First-principles data

compound, symmetry, case, functional, remark, density of states at the Fermi level [states/(eV atom)]
amorphous Ni₆₀Al₁₅O₂₅ (a-Ni₆₀Al₁₅O₂₅), -, "melt-quenched, begun with parallel moments", r2SCAN on PBEsol geometries, "its elements have begun to separate, so it may depend on the cell's size; this functional tends to overestimate metals' moments; a learned potential made the glass", 0.62
rhodium monosilicide, No. 62, "substrate-free layer, 0.93 nm thick, parallel to the (010) plane, 6 atomic layers", PBEsol + non-self-consistent spin-orbit coupling on rescaled r2SCAN geometries, -, 0.365